Computed values

When the band of the antisymmetric Si-C stretch of CH3 bonded to Si (mixed with the rock of CH3 bonded to Si; motion of the slab's own bonds; one mode per cell) on amorphous SiO2 with 4.1 Si-CH3 per nm² (1.5 nm² cell) is calculated with r²SCAN+rVV10 (remark: such values missed their lab check in r2SCAN+rVV10; one small patch, and a learned potential made the glass), the harmonic frequency is 815 cm^-1.